Calculated properties

hybrid DFT (HSE06) run on H interstitial near the m-ZrO₂(001)/a-SiO₂ interface, depth of 6.8 Å in amorphous SiO₂ from interface 2, 1 O neighbor(s) in charge state +1, 1 Si neighbor(s) in charge state -1 (remark: one site in one model; this method missed its lab check) finished: Fermi-contact term A_iso for H-1, atom of highest spin density, q = 0 = 1459.3 MHz